Computed values

[DFT (r2SCAN)] Sc2AsSe [I4_1/amd]: 633 nm reflectivity contrast between light polarizations = 2 points, color coordinate difference a* − b* = 3.8